DFT results

| compound | symmetry | case | functional | remark | result |
|---|---|---|---|---|---|
| ordered In₀.₅Ga₀.₅Se | P3m1, no. 156 | 0.5 GPa | PET-MAD-S 1.6+D3(BJ) (machine-learned potential) | without LO-TO splitting | highest phonon wavenumber at q = 0 (without LO–TO splitting) 270 cm^-1 |
| ScAlB4 | Pmmm | - | OFR2 | - | electronic density of states near the Fermi level (within about 0.4 eV) 0.207 states/eV per atom; enthalpy of mixing ΔH_mix from the P6/mmm end members ScB₂ and AlB₂ -10.75 meV/atom |
| Ti3ZnCu2Ga6 | C2/m | - | PET-OMat-S (machine-learned potential) | - | bulk modulus K 107 GPa |
| NaAg2TlCl6 | R3 | - | evGW0@r2SCAN | - | theoretical bandgap 2.79 eV |